Computed values

## methylated amorphous SiO2 (a model of SiOCH), with 2.8 Si-CH3 and 1.4 OH per nm², carrying the product of Ru(chd)(CO)3 → Ru(chd)(CO)2* + CO, reaction Ru(chd)(CO)2* + H2 → Ru(chd)(CO)2(H2) (which leaves the surface), 1.45 nm² of surface per supercell
r2SCAN+rVV10 results
remark: one patch of a glass that a learned potential made; the slab may have a lower form
Bader charge of the reacting O atom at the transition state: -1.45 e
Bader charge of the reacting Ru atom at the transition state: 0.77 e